{"compound": "Ti2GaN (10-11)/BAs (110) stack", "method": "r2SCAN+rVV10", "remark": "this method failed a lab check: work of separation", "work of separation [J/m²]": 2.06}
{"compound": "Pm-3m YPd3(110) on F-43m BN(110)", "method": "r2SCAN+rVV10", "remark": "this method failed a lab check: work of separation", "work of separation [J/m²]": 1.55}
{"compound": "P-3m1 Sb2Te(0001) on Cmcm V2B3(111)", "method": "r2SCAN+rVV10", "work of separation [J/m²]": 1.23, "shortest distance across [Å]": 2.26, "contact potential [eV]": -0.70}
{"compound": "SrMoO4 (001)/CuBr (100) stack", "method": "r2SCAN+rVV10", "work of separation [J/m²]": 0.52, "shortest distance across [Å]": 2.06, "interface dipole [eV]": -0.94}
{"compound": "trigonal La2O3 (0001)/AgAuF4 (112) stack", "method": "r2SCAN+rVV10", "work of separation [J/m²]": 0.91, "shortest distance across [Å]": 2.17, "interface dipole [eV]": -1.28}
{"compound": "CuAlSe2 (110)/Si3Ge (112) [diamond structure (110)] stack", "method": "r2SCAN+rVV10", "work of separation [J/m²]": 1.83, "shortest distance across [Å]": 2.24, "interface dipole [eV]": -0.29}
{"compound": "ZnO (10-10)/triclinic HfZrO4 (101) [baddeleyite (-101)] stack", "method": "r2SCAN+rVV10", "work of separation [J/m²]": 1.82, "shortest distance across [Å]": 2.00, "interface dipole [eV]": -0.42}
{"compound": "Pm-3m ScPt(110) on C2/c Ta2O5(110)", "method": "r2SCAN+rVV10", "remark": "this method failed a lab check: work of separation", "work of separation [J/m²]": 1.77}
{"compound": "SrMoO3 (110) with an Ag (001) overlayer", "method": "r2SCAN+rVV10", "work of separation [J/m²]": 1.07, "work of adhesion (at most twice the metal's surface energy) [J/m²]": 1.07, "contact angle [degrees]": 100, "spacing [Å]": 2.02}
{"compound": "Immm CsS(011) on P-3m1 CaMg2Sb2(0001)", "method": "r2SCAN+rVV10", "work of separation [J/m²]": 0.30, "shortest distance across [Å]": 2.68, "interface dipole [eV]": -1.88}
{"compound": "TaAs2 (10-1)/PbSe (100) stack", "method": "r2SCAN+rVV10", "remark": "this method failed a lab check: work of separation", "work of separation [J/m²]": 0.51}
{"compound": "Cr (110)/TiNiSn (110) stack", "method": "r2SCAN+rVV10", "remark": "this method failed a lab check: work of separation", "work of separation [J/m²]": 4.32}
{"compound": "LaNi2 (110)/trigonal GeO2 (10-11) stack", "method": "r2SCAN+rVV10", "remark": "this method failed a lab check: work of separation", "work of separation [J/m²]": 3.18}
{"compound": "P63/mmc MoS2(0001) on Pm-3m KMgH3(110)", "method": "r2SCAN+rVV10", "work of separation [J/m²]": 0.25, "shortest distance across [Å]": 2.71, "interface dipole [eV]": 0.09}
{"compound": "NaLuS2 (10-14)/Te (10-10) stack", "method": "r2SCAN+rVV10", "work of separation [J/m²]": 0.31, "shortest distance across [Å]": 3.10, "interface dipole [eV]": -0.22}
{"compound": "Zr2Ni (110)/LaMg3 (111) stack", "method": "r2SCAN+rVV10", "work of separation [J/m²]": 3.10, "shortest distance across [Å]": 2.60, "contact potential [eV]": -0.12}